DFT results

Within LDA, C2CuRb in P4_2/mmc, #131 (remark: doubtful: it relaxed to a cell whose proportions differ from the given one's by over 8%) is found to have an energy of formation of 0.5 eV/atom.